DFT results

monoclinic AlSbTe3 in P2_1/m
functional: r2SCAN+rVV10
⟨V_Bader⟩(Al): 8.6 Å3
⟨V_Bader⟩(Sb): 27.8 Å3
⟨V_Bader⟩(Te): 46.8 Å3

HfZr3Bi2P2 in P3m1
functional: r²SCAN
400–700 nm absorption cross section per volume of a sphere in water in the small-particle limit: 12 μm²/μm³
700–1350 nm absorption cross section per volume of a sphere in water in the small-particle limit: 5.6 μm²/μm³

monoclinic NpSrK2Br8 in P2/m
functional: r2SCAN+rVV10
magnitude of the spin contribution to the neptunium magnetic moment in the presence of SOC: 2.82 μ_B
total spin magnetic moment with spin-orbit coupling: 2.88 μB per formula unit

rhombohedral Ni4BaP2 in R-3m
functional: r²SCAN
single-crystal elastic constant C11: 203 GPa
single-crystal elastic constant C12: 117 GPa
single-crystal elastic constant C13: 66.9 GPa
single-crystal elastic constant C33: 192 GPa
single-crystal elastic constant C44: 48.1 GPa
single-crystal elastic constant C14: 42.2 GPa